Calculations on the InGa<sub>2</sub>P<sub>3</sub>(100) surface (I-4m2, #119) (3.9 Å film) with LDA (remark: doubtful: it includes the strain energy of another functional's geometry) yield a surface energy γ of 0.7 J m-2.

With PBE, we obtain for the Ga<sub>6</sub>AsP<sub>2</sub>Sb<sub>3</sub>(10-10) surface (P31m, #157) (12.5 Å film) a surface energy γ of 0.3 J m-2.

With PBEsol, we obtain for the CsCl-type RuSi(110) surface (Pm-3m, #221) (10.3 Å film) a surface energy γ of 1.9 J m-2.

Calculations on the tetragonal SrWO<sub>4</sub>(001) surface (5.9 Å film) with MACE-MPA-0 (machine-learned potential) yield a surface energy γ of 0.5 J m-2.

Calculations on the CdZn<sub>3</sub>S<sub>4</sub>(010) surface (Amm2, #38) (4.7 Å film) with PET-MAD-S 1.6 (machine-learned potential) yield a surface energy γ of 1.6 J m-2.

Calculations on the rock-salt TiC(001) surface (8.6 Å film) with r²SCAN yield a surface energy γ of 1.8 J m-2. Experiment gives TiC (Fm-3m) a mean surface energy of 1.19 J/m² (face).

Calculations on the GeSi<sub>2</sub>C<sub>2</sub>Sn(010) surface (Cm, #8) (5.2 Å film) with PBEsol (remark: doubtful: it includes the strain energy of another functional's geometry) yield a surface energy γ of 1.5 J m-2.

With PBE, we obtain for the M'-YTaO<sub>4</sub>(010) surface (5.5 Å film) a surface energy γ of 0.5 J m-2.

Calculations on the alpha-LiFeO2-type LiInO<sub>2</sub>(001) surface (9.3 Å film) with r²SCAN (remark: doubtful: it includes the strain energy of another functional's geometry) yield a surface energy γ of 1.0 J m-2.

With PBE+D3(BJ), we obtain for the theta-Al<sub>2</sub>O<sub>3</sub>(110) surface (C2/m, #12) (5.7 Å film) (remark: doubtful: it includes the strain energy of another functional's geometry) a surface energy γ of 1.8 J m-2. In experiments on Al2O3 (phase not stated), the mean surface energy is 0.905 J/m² (polycrystal).

With PW91, we obtain for the (001) surface of rock-salt MgSe (Fm-3m) (16.3 Å film) (remark: doubtful: it includes the strain energy of another functional's geometry) a surface energy γ of 0.4 J m-2.

With LAK, we obtain for the CaZn<sub>2</sub>P<sub>2</sub>(11-20) surface (P-3m1, #164) (8.0 Å film) (remark: doubtful: it includes the strain energy of another functional's geometry) a surface energy γ of 0.8 J m-2.